DFT results

monoclinic HfO2 (P21/c), P on Hf's site, net spin 0 μB at charge +1 and 1 μB at charge 0, in a metastable form at charge 0 by HISS (remark: one charge is never the lowest (negative U)) => configuration-coordinate difference ΔQ between the q = +1 and q = 0 equilibrium geometries 3.54 amu^½ Å, ΔR_max between charge states +1 and 0 0.23 Å